First-principles data

Hf3Ge (P1), neutral Hf vacancy (next to 4 Ge), 32-atom cell, Hf-rich by r2SCAN+SOC (remark: doubtful: it includes the strain energy of another functional's geometry) -> defect formation energy 3.08 eV
Cu2ZrF8 (No. 97) by HISS -> net spin moment 0.18 μ_B/atom
Y2IrRh3Ge4 (No. 21), In_{Ge} defect (next to 1 Ge and 4 Rh), 1 in 12 by HSE06 hybrid DFT -> D(E) averaged from about 0.4 eV below to about 0.4 eV above E_F 0.302 states/eV per atom
Ag4Cu (No. 129), (101) face, 11.3 Å film by r2SCAN+D3(BJ) -> E_surf 1.48 J/m²
lutetium orthovanadate (No. 13), (001) face, 10.1 Å film by HSE06 hybrid DFT -> electron affinity (EA) 4.56 eV
NbWMo2Se8 (Imm2), neutral W-on-Se antisite (site 2 of 4), 24-atom cell, from the pure elements by PET-MAD-S 1.6 (machine-learned potential) (remark: doubtful: it includes the strain energy of another functional's geometry) -> defect formation energy 5.01 eV
Zr3Ti3Sn2Si (P-62m), Sb substituting for Sn, 25% Sb by DFT (PBEsol) -> D(E) averaged from about 0.4 eV below to about 0.4 eV above E_F 0.582 states/eV per atom
ordered Cd0.8Hg0.2S0.2Te0.8 (No. 160), (11-20) face, 4.5 Å film by HISS -> ionization potential (IP) 6.10 eV
CrZrTaC3 (Imm2), (010) surface, 8.9 Å film by r2SCAN meta-GGA -> average nearest-neighbour interatomic distance 2.161 Å, slab thickness between the outermost nuclei 6.832 Å, shortest interatomic distance d_min 2.066 Å
Ba2ZnTe2F2 (No. 115) by HSE06 hybrid DFT -> calculated widest band gap in the vicinity of the Fermi level 2.383 eV, calculated HOMO-LUMO energy gap ΔE_HL 2.383 eV
InCrO2 (No. 166), (11-20) face, 4.5 Å film by HSE06 hybrid DFT -> highest spin magnetic moment among all atomic sites 2.617 μB
CoNi2, (001)-oriented slab, about 10 Å thick by HSE03 (remark: doubtful) -> DOS spin polarization near E_F -52.36 %